| compound | system | method | remark | result |
|---|---|---|---|---|
| S at the coincidence-site-lattice interface Ru(0001)/bcc Ta(110) | 0.76 nm² of interface per solute atom, supercell with 6:5 surface cells, rotation angle 19.5°, in-plane strains in Ta of 0.2% and -1.8% | PBEsol | not checked against measurements; an idealized interface, with no sites tried inside the Ta | minimum segregation energy over all sites, relative to a substitutional site in bulk Ru (negative if bound) -1.69 eV |
| Cl at the Ru(0001)/N-terminated wurtzite AlN(0001̄) coincidence interface | Ru replaced by a solute atom 1.0 Å from the interface, coverage one solute per 0.76 nm², 4 and 3 surface cells matched, relative rotation 30°, AlN strained 0.5% and 0.5% | r2SCAN | not checked against measurements; an idealized interface, with no sites tried inside the AlN | solute segregation energy, referenced to a substitutional site in bulk Ru (negative values favour segregation) -1.76 eV |
| Ge solute at the Σ13 (314̄0)/[0001] symmetrical tilt grain boundary of hcp Ru | 1 solute atom per 0.83 nm² | PBEsol | the same calculation in r2SCAN missed its lab check | minimum segregation energy over all sites, relative to a substitutional site in bulk Ru (negative if bound) -1.32 eV |
| Mo at the Ru(0001)/N-terminated WC-type TaN(0001) coincidence interface | substitution at the most compressed Ru site, coverage one solute per 1.01 nm², 16 and 13 surface cells matched, relative rotation 13.9°, TaN strained 2.2% and 2.2% | r2SCAN | not checked against measurements; an idealized interface, with no sites tried inside the TaN | solute segregation energy, referenced to a substitutional site in bulk Ru (negative values favour segregation) -0.74 eV |